DFT (LDA) predicts that V_C^{0} (site 1 of 2) in SnC in P6_3mc, no. 186 (Sn-rich case, periodic cell with 32 atoms) (remark: doubtful: it includes the strain energy of another functional's geometry) has a defect formation energy of 2.3 eV.
DFT-r2SCAN predicts that the Nb2WMo2(0001) surface in R-3m, no. 166 (slab thickness = 9.2 Å) (remark: doubtful: it includes the strain energy of another functional's geometry) has a surface energy of 3.4 J/m2.
DFT-PBEsol predicts that YSc2InN4 in P2/m has a volume of 12 Å³/atom.
r2SCAN+rVV10 gives the NbWMo2(010) surface in Cmm2, no. 35 (slab thickness = 4.5 Å) a work function of 4.6 eV.
rev-vdW-DF2 predicts that CuZn in R-3m, no. 166 has a density of states within about 0.2 eV of the Fermi level of 0.268 states/eV per atom and a mean Fermi velocity of 11.77 10⁵ m/s.
DFT-PBE gives Li2CrO3 in Cc, no. 9 an energy of formation of -2.0 eV/atom.
DFT-r2SCAN gives the AgTlTe(010) surface in Pnma, no. 62 (slab thickness = 9.9 Å) (remark: doubtful: it includes the strain energy of another functional's geometry) a surface energy of 0.3 J/m2.
DFT-HSE06 predicts that V_O^{0} (site 4 of 4) in HfSn3O8 in Pmmm, no. 47 (24-atom supercell) has a computed widest gap near the Fermi level of 1.501 eV and a computed gap between filled and empty levels of 1.501 eV.
PBE+SOC predicts that a sheet of In3AlGa2Se4Te2 has a computed band gap of 1.4 eV.
Experimentally, bulk MgSiO3 (enstatite, Pbca) has a band gap of 8.8 eV (300 K, normal-incidence specular reflectance). DFT-PBEsol gives the (001) surface of high-temperature clinoenstatite (MgSiO3) in C2/c (9.9 Å film) a computed smallest direct gap of 2.948 eV.
DFT-PBE gives P_Ge (next to 4 Si) in Sn2Si3Ge5 in Imm2, no. 44 (doped with 20% phosphorus) a lattice constant a of 4.328 Å, a lattice constant b of 20.32 Å, a lattice constant c of 5.466 Å, a mean distance from the doped site to its 4 nearest neighbours of 2.344 Å and a change in volume per atom of -3.459 %.
DFT-r2SCAN predicts that ScNi6C2TeS in Pm, no. 6 has a density of states within about 0.4 eV of the Fermi level of 0.508 states/eV per atom.
DFT-PBEsol predicts that TiTaC2 in R-3m, no. 166 has a volume of 10 Å³/atom.
RPBE predicts that In2Al2Se3S3 in C2 (remark: doubtful: it includes the strain energy of another functional's geometry) has an energy of formation of -0.6 eV/atom.
DFT-r2SCAN gives the AlB2-type ZrB2(11-20) surface (slab thickness = 6.3 Å) (remark: doubtful: the k-mesh, or the interpolation on it, may be too coarse) a density of states within about 0.2 eV of the Fermi level of 0.332 states/eV per atom.
DFT-PBEsol gives a sheet of HfTi2Se6 a lattice constant a of 6.159 Å and a height between the outermost atoms of 3.116 Å.
MACE-MPA-0 (machine-learned potential) gives LiSbTiSnO6 in R3, no. 146 an energy of formation of -2.1 eV/atom.
PET-OMat-S (machine-learned potential) predicts that V_Se^{0} (site 3 of 4) in NbMoSe4 in P-3m1, no. 164 (36-atom cell, μi = μi(pure element)) (remark: doubtful: it includes the strain energy of another functional's geometry) has a defect formation energy of 2.3 eV.
revPBE gives the HfPdSi(010) surface in Pnma, no. 62 (slab thickness = 7.7 Å) a work function of 4.2 eV.
DFT-PBE gives a neutral Mo vacancy in NbMo in Cmmm (32-atom cell) a mean outward shift of the defect site's first shell of neighbours of -0.023 Å and a largest shift of a host atom of 0.058 Å.
PET-OMat-S+D3(BJ) (machine-learned potential) predicts that InGaSe2 in P-3m1, no. 164 has an elastic constant C44 of 8.70 GPa.
MACE-MPA-0 (machine-learned potential) gives Li2IrReO6 in R-3 an energy of formation of -1.6 eV/atom.
DFT-PBE gives Hf2ZrCN2 in I4/mmm, no. 139 a density of states within about 0.2 eV of the Fermi level of 0.252 states/eV per atom.
MACE-MPA-0 (machine-learned potential) predicts that Ta substituting for W in W2MoN3 in P-6m2 (1 in 8) has a substitution energy of -1.5 eV.